Computed values

optB88-vdW gives a neutral Zr vacancy (VZr) (next to 4 P) in monoclinic GeP₂Zr₄ (space group P2₁/m, No. 11) (28-atom cell, chemical potentials of the pure elements) (remark: doubtful: it includes the strain energy of another functional's geometry) a defect formation energy of 3.02 eV.

HSE06 gives monoclinic Cu₃Ge₂Sr(100) (space group C2/m, No. 12) (7.1-Å-thick slab) (remark: doubtful: it includes the strain energy of another functional's geometry) an E_surf of 1.01 J m-2.

r2SCAN predicts that the neutral Si self-interstitial (Siᵢ) in orthorhombic Ge₃SiSn₃ (space group Imm2, No. 44) (calculated in a cell of 28 atoms) has a DOS within ~0.4 eV of EF of 0.171 states/eV per atom.

r2SCAN predicts that orthorhombic Nb₅PdRu₆ (space group Immm, No. 71) has a DOS within ~0.4 eV of EF of 0.704 states/eV per atom.

Experimentally, Cu2CdGeS4 (Pmn21) has a band gap of 2.0 eV (wurtz-stannite, 300 K, average or recommended value). DD-r²SCANH predicts that wurtzite-stannite copper cadmium germanium sulfide (space group Pmn2₁, No. 31) has a calculated widest band gap in the vicinity of the Fermi level of 1.702 eV and a calculated E_LUMO − E_HOMO of 1.702 eV.

PBEsol gives the (001) surface of Pd8InGa2 (space group Immm) (18.2 Å film) a DOS within ~0.2 eV of EF of 0.437 states/eV per atom.

LDA (VWN) predicts that trigonal N₃NbTaV (space group P3m1, No. 156) has a DOS within ~0.4 eV of EF of 0.191 states/eV per atom.

HSE06 predicts that orthorhombic Al₅LaNi₂ (space group Immm, No. 71) has a DOS within ~0.2 eV of EF of 0.274 states/eV per atom.

rVV10 gives a 2D form of orthorhombic BiNiZr (space group Cmcm, No. 63) (1L) a DOS within ~0.2 eV of EF of 0.645 states/eV per atom.

PBEsol predicts that hexagonal FeSbZr(112̄0) (space group P6₃mc, No. 186) (8.6-Å-thick slab) (remark: doubtful) has a largest on-site spin moment of 2.168 Bohr magnetons.

MACE-MPA-0 (machine-learned potential) gives a neutral interstitial H atom (Hᵢ) in trigonal CdO₆Sb₂ (space group P3̄1m, No. 162) (27-atom cell, chemical potentials of the pure elements) a defect formation energy of -0.35 eV.

HISS predicts that cubic NiO₆Sr₂U (space group Fm3̄m, No. 225) has a net spin moment of 0.20 Bohr magnetons per atom.